Calculated properties

Compound	Space group	Case	Functional	Maximum atom-resolved spin moment [μ_B]
trigonal Cs₂AgCrCl₆	P-3m1	+2% axial strain in the [11-20] direction	HSE	3.014
cubic Cs₃GdCl₆	Fm-3m	-	PBE+U	6.850